DFT results

Task: estimate the HSE06 result for substitutional Hg on the Zn site in ZnKP (P-6m2, no. 187) (12.5% Hg doping).
Answer: lattice constant a 4.119 Å, c 5.155 Å, ⟨d⟩ from the doped site to its 3 NNs 2.482 Å and per-atom volume change ΔV/V$_0$ 1.789 %

Q: What does r²SCAN+rVV10 give for substitutional Sb on the Te site (site 2 of 2) in WNbSe$_3$Te (P3m1, no. 156) (1 out of 6)?
A: The lattice constant a is 3.424 Å, the c is 26.68 Å, the ⟨d⟩ from the doped site to its 3 NNs is 2.779 Å and the per-atom volume change ΔV/V$_0$ is -0.457 %.

Task: estimate the r2SCAN result for substitutional Al on the Ga site (site 1 of 3) in Ga$_5$Zr$_3$ (Cmcm, no. 63) (1 out of 20).
Answer: lattice constant a 8.856 Å, length of lattice vector b 7.104 Å, c 9.028 Å, ⟨d⟩ from the doped site to its 11 NNs 2.844 Å and per-atom volume change ΔV/V$_0$ 0.068 %

Q: What does PBEsol give for Nb3MoCo8 (Cm)?
A: The lattice constant a is 8.111 Å, the length of lattice vector b is 4.681 Å and the c is 8.115 Å.

Q: What does r2SCAN give for CuRaB$_2$O$_5$ (C2, no. 5)?
A: The lattice constant a is 6.532 Å, the length of lattice vector b is 9.222 Å and the c is 4.186 Å.

Task: estimate the r2SCAN result for substitutional Ti on the Sc site in CrB-type ScSi (1 out of 14).
Answer: lattice constant a 3.965 Å, length of lattice vector b 9.859 Å, c 3.659 Å, ⟨d⟩ from the doped site to its 7 NNs 2.749 Å and per-atom volume change ΔV/V$_0$ -1.391 %

Q: What does r²SCAN+rVV10 give for substitutional Ga on the Co site in CoTe (P4/nmm, no. 129) (1 out of 16)?
A: The lattice constant a is 3.713 Å, the c is 6.126 Å, the ⟨d⟩ from the doped site to its 8 NNs is 2.599 Å and the per-atom volume change ΔV/V$_0$ is 1.445 %.

Task: estimate the r2SCAN result for Cs3KCl4 (Cmmm).
Answer: lattice constant a 9.709 Å, length of lattice vector b 13.69 Å and c 4.827 Å